At the RPBE//rev-vdW-DF2 level, the splitting of an adsorbed C$_2$H$_6$ molecule into 2 CH$_3$ adspecies on Mo(321) (remark: not checked against measurements) shows a reaction energy (each species adsorbed separately) of -0.91 eV.
According to RPBE//r2SCAN+rVV10, the removal of one surface atom as HfF4(g) on bare HfO$_2$(001) (monoclinic, rearranged, 8.5 HF adsorbed per nm²) (1.05 nm² cell) (remark: not checked against measurements; a rebuilt layer, which a real surface needn't reach; an upper bound) has a removal energy (at the easiest site found, with any ligands taken from the surface) of 1.64 eV.
According to a mean-field microkinetic model on rev-vdW-DF2 (worse than guessing on published processes), thermal ALD of Ru on Ru(0001) using Ru(CO)$_5$ and O$_2$ (doses: 10 Pa for 2 s then 100 Pa for 10 s, with 5 s purges) (remark: this model missed its lab check; the model has no sink for the precursor's carbon, so any that stays limits growth; no sign that the precursor is stable; rests on which adsorbates are assumed to crowd each other; the precursor may go on decomposing, so the real window may end far lower; the film may be impure) has a highest temperature of the ALD window (scanned from 50 to 400 °C) of 75 °C.
According to r2SCAN+rVV10, polar orthorhombic (Pca21) ZrO2 with In on 6.25% of the cation sites and compensating vacancies on 1.56% of the O sites ((111) film at 0% biaxial strain, one quasi-random Zr30In2O63 cell, single domain, axis 1 the long one and 3 along the polarization as counted from fluorite) (remark: not checked against measurements) has a piezoelectric constant e33 of -1.41 C/m², a piezoelectric constant e31 of -1.47 C/m², a piezoelectric constant e32 of -1.64 C/m², a piezoelectric constant e15 of -0.16 C/m² and a piezoelectric constant e24 of 0.69 C/m².
According to r2SCAN+rVV10, cation-codoped polar orthorhombic HfO$_2$ containing Gd (6.25% of cation sites) and Ta (6.25% of cation sites) (stress-free, one quasi-random Hf28Gd2Ta2O64 cell) (remark: not checked against measurements) has a mean optical permittivity of 4.77.
According to r2SCAN+rVV10, hydroxylated α-Al2O3(0001), with 15.3 bridging OH per nm², after replacing 0.7 OH per nm² by Cl (1.37 nm² cell) has a mean Bader charge before the modification (surface Al bonded to 1 Cl of the added atoms) of 2.60 e, a mean Bader charge after the modification (surface Al bonded to 1 Cl of the added atoms) of 2.58 e, a mean length of the intact back bonds to O before the modification (surface Al bonded to 1 Cl of the added atoms) of 1.889 Å and a mean length of the intact back bonds to O after the modification (surface Al bonded to 1 Cl of the added atoms) of 1.876 Å.
According to PBEsol ΔSCF on r2SCAN geometries, the gallium self-interstitial ($\mathrm{Ga_{i}}$) in GaP (charge +1, atom: Ga with 4 Ga at 2.57 Å and 6 P at 2.75 to 2.76 Å, part of the defect) (remark: such values missed their lab check, which had only other elements) has a core-level Ga 2p binding-energy shift (relative to the perfect crystal) of 0.15 eV.
According to LC-ωPBE-D3(BJ)/SMD//B3LYP-D4, the Si–H bond-breaking step for Si(OSiH$_3$)$_3$-H + NH$_3$ in aqueous solution (Si native oxide cluster model) (3 further explicit waters, etchant at 1 mol/L, associative path) (remark: this method missed its lab check; the change with temperature is unreliable) has a log10 of the Eyring rate per bond in s⁻¹ (80 °C, 1 mol/L of etchant) of -8.2.
According to PBEsol ΔSCF on HSE06 geometries, a Si atom (bonded to 1 O at 1.63 Å, 2 C at 1.78 to 1.91 Å and 1 N at 1.79 Å; 1.8 Å from the defect's centre; 0.8 Å into the 4H-SiC from the interface) at a C dangling bond (backed by three Si) (charge -1; 0.7 Å into the 4H-SiC from the interface) in a stack of SiO$_2$ (nitrided) on SiC (4H polytype, (11-20) plane) (remark: atoms' shifts narrowly missed their lab check; one small model of the interface; the frozen core made Si's shifts 12% too large in test molecules) has a core-level Si 2p binding-energy shift (relative to the same atom without the defect) of -1.01 eV, an initial-state part of the Si 2p shift (relative to the same atom without the defect) of -0.95 eV and a final-state (screening) part of the Si 2p shift (relative to the same atom without the defect) of -0.06 eV.
At the transition-state theory with Eckart tunneling on ωB97M-V//ωB97X-D3(BJ) level, the gas-phase reaction Si(CH3)3(N(CH3)2) + Si(NH2)4 → Si(CH3)3(NH2) + Si(NH2)3(N(CH3)2) (second reactant: a molecular model of an amino group; surface modeled: silicon nitride) (remark: not checked against measurements) shows a log10 of the reaction probability per collision (100 °C, high-pressure limit) of -23.3, a log10 of the reaction probability per collision (200 °C, high-pressure limit) of -20.1, a log10 of the reaction probability per collision (300 °C, high-pressure limit) of -18.0 and a log10 of the reaction probability per collision (400 °C, high-pressure limit) of -16.5.
According to PBE0-D3(BJ), the gas-phase reaction Mo(C6H6)2 → Mo(C6H6) + C6H6 (remark: not checked against measurements) has a reaction enthalpy at 298 K of 339.5 kJ/mol and a reaction entropy at 298 K and 1 bar of 176 J/(mol K).
At the rev-vdW-DF2 level, HCOO on F-precovered Ir(111) (13.6 F/nm²) (1.03 nm² cell) shows a net Bader charge on the adsorbate of -0.22 e, a work function change on adsorption of -0.71 eV and a highest harmonic wavenumber of the adsorbate of 3032 cm-1.
According to r2SCAN-D4/SMD//B3LYP-D4 with no outer waters, the aqueous equilibrium [In(H2O)6]³⁺ + C4H4O6²⁻ ⇌ [In(C4H4O6)(H2O)4]⁺ + 2 H2O (ligand, in any protonation state: L-tartrate) (remark: the same calculation in ωB97M-V/SMD missed its lab check; the method's mean absolute error on like measurements is 8.8 log units) has a log10 of the binding constant at 25 °C of 15.4.
According to r2SCAN+rVV10, AlEt3 adsorbed on Si(110), with one H on each top Si atom (coverage 0.80 per nm², intact) has a deformation energy of the surface of 0.01 eV, a deformation energy of the adsorbate of 0.05 eV, an interaction energy of the deformed adsorbate and surface of -0.65 eV and a nonlocal dispersion term of the adsorption energy of -0.40 eV.
According to r2SCAN+rVV10, tBuNHNH2 adsorbed on α-cristobalite SiO2(101) with 4.9 single silanols per nm² (coverage 0.61 per nm², intact) has a net Bader charge on the adsorbate of 0.13 e and a vacuum level shift on adsorption of -0.76 eV.
According to r2SCAN + T-matrix and Boltzmann transport, iron in an interstitial position ($\mathrm{Fe_{i}}$) in diamond (C) (neutral, 2 unpaired electrons, 1e20 defects/cm³) (remark: this method missed its lab check; leaves out scattering by the defect's spin or reorientation) has a lattice thermal conductivity at 200 K of 734 W/(m K), a lattice thermal conductivity at 400 K of 338 W/(m K) and a lattice thermal conductivity at 600 K of 299 W/(m K).
According to r2SCAN on r2SCAN+rVV10 geometries, substitutional Y on the Zr site with a paired O vacancy at the 180° domain boundary on the (010) plane in polar Pca2₁ ZrO$_2$ (with the tetragonal pattern kept and the polar layers in register, charge +1, defect at (0, 0, 0) and (-0.25, -0.25, 0.25) of the non-polar parent's cell, 3-fold O site, one defect per 54 Å² of wall) (remark: not checked against measurements; the wall slides freely from some places; uncorrected for its images' field, which can attract the wall) has a binding energy to the wall (positive if they attract) of 0.990 eV.
At the r2SCAN level, a Zn atom (bonded to 4 O at 1.90 to 2.06 Å) in InGaZnO$_4$ in a low-density amorphous state at 4.75 g/cm³ (defect-free, quenched sample 4) (remark: such values missed their lab check; a learned potential made the glass) shows a quadrupole coupling C_Q of ⁶⁷Zn of 35.3 MHz and a field-gradient asymmetry η of 0.34.
At the PBEsol on r2SCAN geometries level, a neutral Ta vacancy in TaN (P-6m2) (rich limits set by the pure elements or spontaneous vacancies, ignoring other compounds) (remark: not checked against measurements) shows a formation energy (Ta-rich) of 3.68 eV and a formation energy (N-rich) of 1.01 eV.
According to r2SCAN, H_O in a-InGaO (In:Ga = 1:5) (mean over sites, Fermi level at the conduction band minimum, against ½O2 and ½H2) (remark: a learned potential made the glass; not checked against measurements; some of its traps are shallow in r2SCAN, and may ionise in a larger cell) has a formation energy (charge -1) of 4.92 eV.
According to r2SCAN+rVV10, AlMe2Cl adsorbed on chlorinated rutile TiO2(110), with 2.6 terminal Cl and 2.6 bridging Cl per nm² (coverage 0.87 per nm², intact) (remark: at best metastable, as a reacted form is lower in r2SCAN+rVV10) has a net Bader charge on the adsorbate of 0.20 e and a vacuum level shift on adsorption of 0.11 eV.
According to r2SCAN, an O atom (bonded to 2 In and 1 Zn; 3.55 Å from the defect) at interstitial H (charge +1; as a hydroxyl; nearest metals Zn at 2.4 Å, Zn at 2.5 Å, Ga at 2.6 Å, In at 2.7 Å and In at 2.8 Å) in amorphous In-Ga-Zn oxide (In:Ga:Zn = 4:2:3) (remark: such values missed their lab check; a learned potential made the glass) has a quadrupole coupling C_Q of ¹⁷O of -5.59 MHz and a field-gradient asymmetry η of 0.86.
At the transition-state theory on r2SCAN+rVV10 level, a single Mo adatom on Ta(110) with Si in a quarter of its top layer (remark: not checked against measurements; the added element's arrangement is assumed) shows a rate per path of hopping in the easiest direction (25 °C) of 2.2e-18 s⁻¹, a rate per path of hopping in the easiest direction (100 °C) of 2.9e-12 s⁻¹, a rate per path of hopping in the easiest direction (250 °C) of 2.7e-05 s⁻¹ and a rate per path of hopping in the easiest direction (400 °C) of 0.20 s⁻¹.
At the r2SCAN level, oxygen trapped by the titanium vacancy in SiTi (No. 62) (O next to 1 Si and 2 Ti, including the vacancy's formation, O taken from H2O with release of H2, removed Ti referred to the pure element) (remark: not checked against measurements) shows a solution energy (without zero-point energy) of 3.59 eV and a solution energy (with zero-point energy) of 3.36 eV.